Computed values

Within r2SCAN+rVV10, rhombohedral MgPSe₃(0001) on tetragonal CuInS₂(101) is found to have an ideal work of separation (W_sep) of 0.192 J m⁻², a shortest nearest-neighbour distance across the interface of 3.36 Å and an interface dipole Δ of -0.0922 eV.
Within r2SCAN+rVV10, Pm-3m HoTl(100) on Fm-3m NaCl(100) (remark: this method failed a lab check: work of separation) is found to have an ideal work of separation (W_sep) of 0.468 J m⁻².